hybrid DFT (HSE06) predicts that a sheet of BiSb3Se6 has an IP of 5.80 eV.
HSE06@PBE gives an ultrathin sheet of GeSSe (remark: doubtful) an IP of 6.10 eV.
rSCAN predicts that an ultrathin sheet of SnGeSeTe (+0.8% uniaxial strain along the shortest lattice vector) (remark: doubtful) has an IP of 4.01 eV.
WC predicts that an ultrathin sheet of thallous selenide has an IP of 4.35 eV.
DFT (r2SCAN) predicts that an ultrathin sheet of germanium monoselenide (remark: doubtful) has an IP of 5.95 eV.
PBE+D3(BJ) gives an ultrathin sheet of CdMgCl₄ an IP of 7.92 eV.
r2SCAN+D4 gives an ultrathin sheet of Ga₄TeSeS₂ (remark: doubtful) an IP of 5.54 eV.
hybrid DFT (HSE06) gives an ultrathin sheet of Ti₄Se₄TeS₃ (remark: doubtful) an IP of 5.33 eV.